Calculated properties

## In5P2As3 [I-4m2]
PBEsol results
cell volume per atom: 27 Å3/atom

## chalcopyrite CuInS2 [I-42d]
r²SCAN results
lowest optical phonon frequency at Γ (imaginary shown as negative): 71.94 cm^-1
direction-averaged lattice contribution to the thermal conductivity at 300 K: 9.182 W/m-K
lattice thermal conductivity perpendicular to the c axis at 300 K: 9.055 W/m-K
lattice thermal conductivity parallel to c (300 K): 9.436 W/m-K
lattice thermal conductivity (κ$_{xx}$ + κ$_{yy}$ + κ$_{zz}$)/3 at 300 K with one isotope per element: 9.219 W/m-K
lab value: thermal conductivity 0.037 W/(cm K), or 3.7 W/(m K) (chalcopyrite)